With hybrid DFT (HSE06), we obtain for the IrP$_3$O$_9$(010) surface [P-1, no. 2] (a half-occupied layer of O termination above a half-occupied layer of Ir, a half-occupied layer of O and O, from the bulk band edges) an electron affinity of 4.27 eV.

Calculations on the α-zinc pyrovanadate(001) surface [C2/c, no. 15] (Zn termination above O, from the bulk band edges) with hybrid DFT (HSE06) yield an electron affinity of 3.81 eV.

With hybrid DFT (HSE06), we obtain for the (010) surface of wolframite-type ScNbO4 [P2/c] (ending in 2 O over Sc, from the bulk band edges) an electron affinity of 2.93 eV.

Calculations on the ordered Mg$_{0.5}$Cd$_{0.5}$Se$_{0.5}$S$_{0.5}$(10-14) surface [R3m, no. 160] (Mg termination above S, from the bulk band edges) with r²SCAN+rVV10 yield an electron affinity of 3.63 eV.

Calculations on the Ca$_3$CrN$_3$(110) surface [Cmcm, no. 63] (Ca termination above N and Ca, from the bulk band edges) with DFT (r2SCAN) yield an electron affinity of 2.73 eV.

With DFT (r2SCAN), we obtain for the Rb$_2$PbCr$_2$O$_8$(11-20) surface [R-3m, no. 166] (2 O termination above Rb$_2$PbCr$_2$O$_4$, from the bulk band edges) an electron affinity of 4.42 eV.

Calculations on the BaMgH$_4$(001) surface [Cmcm, no. 63] (a half-occupied layer of H termination above BaMgH, from the bulk band edges) with DFT (r2SCAN) yield an electron affinity of 1.77 eV.

With hybrid DFT (HSE06), we obtain for the sodium orthoantimonate(011) surface [P2/c, no. 13] (O termination above 2 Na, from the bulk band edges) an electron affinity of 1.87 eV.